Task: estimate the PBE0-D3(BJ)//ωB97X-D3(BJ) result for the electron-induced loss of a singly charged iodine cation from gas-phase ZnHI leaving neutral ZnH and 2 free electrons (remark: not checked against measurements).
Answer: 0 K thermochemical limit for the reaction 13.76 eV

Task: estimate the rev-vdW-DF2 result for SiBr2Cl(ads) on the mixed Mo–Si termination of tetragonal MoSi2(110).
Answer: shortest interfacial Si–Mo bond, adsorbate Si to surface Mo 2.48 Å, shortest Si(adsorbate)–Si(surface) bond length 2.76 Å, shortest interfacial Br–Mo bond, adsorbate Br to surface Mo 2.74 Å, adsorbate Cl–Si bond length 2.08 Å and maximum Si-Br bond length within the adsorbate 2.59 Å